Crystal  Symmetry  Functional  Remark  Result
tetragonal Ga3Pd4Y2Ge  P-4m2  r²SCAN  -  main component Vzz of the EFG tensor at Y 3.85 ×10²¹ V/m²; Y-site field-gradient asymmetry parameter 0.45; main component Vzz of the EFG tensor at Ge -5.50 ×10²¹ V/m²; Ge-site field-gradient asymmetry parameter 0.00; absolute value of the nuclear quadrupole coupling constant of germanium 26.1 MHz; position of the highest-frequency peak in the germanium NQR spectrum 4.35 MHz
monoclinic ErPmNa2Te4  P2/m  r2SCAN+rVV10  -  a-axis hole effective mass 0.38 m₀; mh* (∥ b) 0.40 m₀; effective mass of holes along c* 2.2 m₀
monoclinic Pu2Ag2O7  C2/m  r2SCAN+U  -  theoretical direct gap Eg^dir 1.05 eV; theoretical band gap in the presence of spin-orbit coupling 0.74 eV
rhombohedral In2ScSe4  R-3m  r2SCAN+rVV10  metallic, and in good metals electrons carry most of the heat  Pugh's ratio B/G 4.44; compressional wave velocity 3.00 km/s; sound velocity vT (shear mode) 1.25 km/s; average speed of sound 1.41 km/s; Debye temperature θD 139 K; κ_min 0.34 W/(m·K)
triclinic Fe2Ra2RbF9  P1  r2SCAN+U shifted to the HSE06 gap  -  threshold energy for direct absorption of 1 per micrometer 6.02 eV; theoretical offset of the absorption onset above the band gap 2.06 eV; threshold energy for direct absorption of 10 per micrometer 7.87 eV; α_direct at λ = 589 nm 0.00 per μm; ideal solar conversion efficiency of a 0.5 micron thick PV cell without phonon-assisted absorption 0.0 %
orthorhombic AuYS2  Pnma  r²SCAN  -  Au–S nearest-neighbor distance 2.30 Å; Y–S nearest-neighbor distance 2.75 Å
tetragonal WVN  P4/nmm  r²SCAN  -  ⟨ε2^inter⟩ (800–2500 nm) 43
CeCr2VO6  R3  r2SCAN+U  -  electron effective mass in the ab plane 15 m₀; electron m* (∥ c) 11 m₀
rhombohedral Ag3Rb2FrAs2  R-3m  r2SCAN+rVV10  -  average net Bader charge per Fr atom 0.73 e; average net Bader charge per Rb atom 0.74 e; average net Bader charge per Ag atom -0.13 e; average net Bader charge per As atom -0.91 e
monoclinic Na2In2B2P4O18H2  P2_1/c  r²SCAN  -  per-atom electron population of the occupied In(5s) states 0.5; DOS-weighted average of E − E_VBM over occupied In 5s states -5.96 eV; per-atom electron population of the occupied In(5p) states 0.7; DOS-weighted average of E − E_VBM over occupied In 5p states -4.31 eV; per-atom electron population of the occupied H(1s) states 0.3; DOS-weighted average of E − E_VBM over occupied H 1s states -6.23 eV
Fr2YbF6  P-62m  HSE  -  theoretical direct gap Eg^dir 0.59 eV
tetragonal PtNiCa2N  P4/mmm  r²SCAN  -  Ni–N nearest-neighbor distance 1.76 Å; Ca–N nearest-neighbor distance 2.48 Å; Ca–Pt nearest-neighbor distance 3.04 Å
orthorhombic Bi5SnCa2  Cmmm  r2SCAN+rVV10  -  ε2^inter(3 eV) 8.3; ε2^inter(5 eV) 5.3
hexagonal GaAg2Sc  P6_3/mmc  r²SCAN  -  average net Bader charge per Sc atom 1.62 e; average net Bader charge per Ag atom -0.81 e; average net Bader charge per Ga atom -0.01 e
orthorhombic IrSrSb2  Cmcm  r2SCAN+rVV10  -  ε2^inter(0.5 eV) 48; ε2^inter(0.75 eV) 40; ε2^inter(1 eV) 27; ε2^inter(1.25 eV) 18; ε2^inter(1.5 eV) 14; ε2^inter(2 eV) 13
Sr2CuGe  P21/m  r²SCAN  -  C11 39.1 GPa; C12 18.1 GPa; C13 16.4 GPa; C22 95.5 GPa; C23 17.9 GPa; C33 55.9 GPa
monoclinic Ti3CrLi4S8  Cm  r²SCAN  -  valence-band separation Ev1 − Ev2 within the VBM spin channel 0.03 eV
monoclinic InHg2AgSe4  Cm  r2SCAN+rVV10  -  bulk modulus B0 45 GPa
orthorhombic W3ScB4  Pmm2  r²SCAN  -  shear elastic modulus 207 GPa; tensile modulus 497 GPa; Poisson's ratio 0.20; ρ_calc 12.3 g/cm3; B 274 GPa; universal elastic anisotropy (AU) 0.16
CePdAl  P-62m  r²SCAN  -  unscreened Drude plasma frequency ħω_p 2.63 eV; lowest principal unscreened plasma frequency 2.23 eV; energy of the lowest-lying plasmon 13.53 eV; localized surface plasmon resonance quality factor −ε1/ε2 at 633 nm 0.13; solar absorptance αs (opaque) 43 %; luminous transmittance of a 10 nm thick film 28 %
triclinic FeTlP3O9  P1  r2SCAN+U  -  CBM effective mass 12.00 m₀
Ni2IBr3  P-3m1  r2SCAN+U+rVV10  -  θCW 40 K
monoclinic HfTeO5  C2/c  r²SCAN  -  energy spacing of the two uppermost valence bands 0.19 eV
triclinic NbLi4RbO5  P-1  HSE  -  theoretical band gap 5.57 eV